{"formula": "ordered Sr0.25Ba0.75Au", "sg": "P3m1, trigonal", "case": "on the lattice of SrCa3Au4", "xc": "DFT (PBEsol)", "stiffness matrix element C33 [GPa]": 11.32, "stiffness matrix element C44 [GPa]": 14.60, "Poisson's ratio (Voigt–Reuss–Hill average)": 0.346, "polycrystalline longitudinal elastic wave velocity vl [km/s]": 2.079, "polycrystalline shear wave velocity [km/s]": 1.009, "Debye temperature (elastic) [K]": 110.0}
{"formula": "HfTiAsP", "sg": "P63mc", "xc": "hybrid DFT (HSE06)", "stiffness matrix element C33 [GPa]": 258.7, "stiffness matrix element C44 [GPa]": 138.3, "Poisson's ratio (Voigt–Reuss–Hill average)": 0.241, "polycrystalline longitudinal elastic wave velocity vl [km/s]": 5.760, "polycrystalline shear wave velocity [km/s]": 3.366, "Debye temperature (elastic) [K]": 429.8}